| Formula | Space group | Case | Functional | Paramagnetic DMFT band gap [eV] | Largest long-lived local moment along one axis in paramagnetic DMFT [μB] | Maximum instantaneous local moment along a single axis (DMFT) [μB] |
|---|---|---|---|---|---|---|
| LuMnCo4 | P6/mmm | double counting: fixed, kelvin: 600 | PBEsol+DMFT at 600 K with a fixed double counting, paramagnetic | 0.0 | 3.0 | 3.30 |